When the point defect Br_O in monoclinic HfO2 (O sublattice position coordinated by 3 Hf atoms, mean separation 2.08 Å, total spin magnetization 0 μB (charge state +3), 1 μB (charge state +2)) is calculated with r2SCAN + one-dimensional multiphonon theory with HSE06 coupling (remark: it has rearranged away from the named sites; one charge is never the lowest (negative U); from an extrapolated curve; other routes probably dominate; such values missed their lab check badly, and real capture can be far faster), the σn (direct multiphonon, 300 K, q = +3) is 4.3e-16 cm². When the B_Si–V_Si center in Si (N↑ − N↓ equivalent to 1 μB at q = 0 and 2 μB at q = -1) is calculated with HISS + one-dimensional multiphonon theory with HSE06 coupling (remark: the spin is unsure; the carrier changes its orbital on the way; from an extrapolated curve; such values missed their lab check badly, and real capture can be far faster), the σn (direct multiphonon, 300 K, q = 0) is 9.3e-16 cm². When the point defect N_i in 4H-SiC (total magnetic moment 1 μB for q = 0 and 0 μB for q = -1, metastable configuration at q = -1) is calculated with DD-r2SCAN + one-dimensional multiphonon theory with HSE06 coupling (remark: such values missed their lab check badly, and real capture can be far faster), the σn (direct multiphonon, 300 K, q = 0) is 7.8e-15 cm². We ran r2SCAN + one-dimensional multiphonon theory with HSE06 coupling on the point defect Mo_i in Ga1 N1 (N↑ − N↓ equivalent to 3 μB at q = +3 and 2 μB at q = +2) (remark: the repulsion is overstated; such values missed their lab check badly, and real capture can be far faster) and found that its direct multiphonon hole capture cross-section at 300 K, charge state +2 is 3.2e-20 cm².